DFT results

compound & case & theory & remark & highest occupied level relative to that of the polar Pca2_1 phase, aligned at the anions [eV] & CBM relative to the polar Pca21 phase's CBM, anion-aligned [eV] \\
\hline
Mg-doped tetragonal (P42/nmc) Hf0.5Zr0.5O2 with Mg on 6.25% of cation sites and compensating vacancies on 3.12% of O sites & stress-free, one quasi-random Hf15Zr15Mg2O62 cell & HSE06 on r²SCAN+rVV10 geometries & not checked against measurements & -0.15 & 0.30 \\
antipolar o-ZrO2 (Pbca) containing 12.5% Gd and 6.25% Si on a cation basis plus compensating V_O on 3.12% of the O sublattice & stress-free, one quasi-random Zr26Gd4Si2O62 cell & HSE06 on r²SCAN+rVV10 geometries & not checked against measurements; the polar phase is strongly distorted; 4f levels left out & -0.06 & -0.18 \\
yttrium and cerium co-doped monoclinic ZrO2 (P21/c) on 12.5% and 6.25% of cation sites respectively, with 3.12% of O sites vacant for charge compensation & stress-free, one quasi-random Zr26Y4Ce2O62 cell & HSE06 on r²SCAN+rVV10 geometries & not checked against measurements; the polar phase is strongly distorted & -0.09 & 0.11 \\
Pb-doped tetragonal (P42/nmc) ZrO2 with Pb on 9.38% of cation sites and compensating vacancies on 4.69% of O sites & stress-free, one quasi-random Zr29Pb3O61 cell & HSE06 on r²SCAN+rVV10 geometries & not checked against measurements; the tetragonal cell is distorted, and is tetragonal only on average & 0.23 & 0.49 \\